DFT results

ordered Cd$_{0.25}$Hg$_{0.75}$S (P-43m); MACE-MPA-0 (machine-learned potential); polycrystalline longitudinal sound velocity 3.266 km/s; polycrystalline transverse sound velocity 1.520 km/s; elastic-constant Debye temperature T$_{D}$ 170.0 K
Nb$_{4}$Ba$_{2}$LiNaO$_{12}$ (I4/mmm), P = 9 GPa; DFT (PBEsol); N(E) within ~0.4 eV of E$_{F}$ 0.168 states/eV per atom
AlY$_{3}$Te$_{6}$ (R-3), P = 2 GPa; r2SCAN meta-GGA; V/N 31.2 Å³ per atom
Bi$_{4}$Ga$_{8}$As$_{3}$Sb (P3m1); PET-OMAD-S (machine-learned potential); single-crystal elastic constant C44 17.36 GPa; ν$_{H}$ 0.304; polycrystalline longitudinal sound velocity 3.377 km/s; polycrystalline transverse sound velocity 1.793 km/s; elastic-constant Debye temperature T$_{D}$ 197.1 K
β-silver gallium oxide; rSCAN; calculated energy band gap 0.65 eV [experiment: band gap 2.1 eV (β)]
Sc$_{3}$PSe$_{2}$ (C2/c); DFT (PBEsol); V/N 19.2 Å³ per atom
AuBa$_{2}$N (Cmcm); vdW-DF3-opt1; calculated energy band gap 0.00 eV
TlAg$_{2}$CsSe$_{2}$ (P-3m1); GAM (remark: without LO-TO splitting); maximum zone-center phonon frequency (no LO-TO splitting) 109 cm^-1